Calculated properties

formula; symmetry; system; functional; cell volume per atom [Å³ per atom]
SrCaSn2O6; Imm2; -; DFT-r2SCAN; 13
HfTaTi2Si4; Pmm2; at 9 GPa; MACE-MPA-0 (machine-learned potential); 15
HfAl2SnO6; P4/mmm; under an applied pressure of 4 GPa; PET-OMAD-S (machine-learned potential); 10
AlScYN3; Amm2; under an applied pressure of 4 GPa; DFT-PBEsol; 11